Computed values

Si(110) covered with hydrogen except at the reacting site, band of the Si-H stretch of SiH bonded to Ge and two Si (one mode per cell) at the reacting site after the step SiH2Cl2(g) → SiH2Cl* + Cl* (at two bonded surface atoms (bare Si and bare Ge)), 1.3 nm² cell
functional: rev-vdW-DF2
remark: the product may have lower forms
ω$_{harm}$: 2075 cm-1

gaseous FeBr(CO)4, name: bromotetracarbonyliron
functional: G0W0@ωB97X-D3(BJ)//ωB97X-D3(BJ)
remark: not checked against measurements
ionization energy of occupied level 19, counted from the highest, degenerate levels grouped: 17.6 eV
ionization energy of occupied level 20, counted from the highest, degenerate levels grouped: 19.7 eV
ionization energy of occupied level 21, counted from the highest, degenerate levels grouped: 20.2 eV
ionization energy of occupied level 22, counted from the highest, degenerate levels grouped: 22.8 eV
ionization energy of occupied level 23, counted from the highest, degenerate levels grouped: 35.8 eV

quartz-type GeO$_2$, ($\mathrm{Si_{Ge}}$ + $\mathrm{Al_{Ge}}$) complex, charge 0, spin 1/2, about C1 symmetry, nucleus: Ge with 4 O at 1.72 to 1.82 Å, 1.82 Å from the atom with the most spin
functional: DD-PBE0 on HSE06 geometries
remark: HSE06, which gave the structure, may spread the hole too far
germanium-73 quadrupole coupling constant (QCC): -41.5 MHz
N↑ − N↓ in the atom's Voronoi cell: -0.008 electrons

SiMe3(NMe2) adsorbed on fluorinated hexagonal La2O3(0001), with 15.0 F per nm², coverage 0.83 per nm², intact
functional: r2SCAN+rVV10
remark: not checked against measurements; one of several forms of this termination; the surface is metastable, as it has a lower form
adsorption energy (negative if bound): -1.19 eV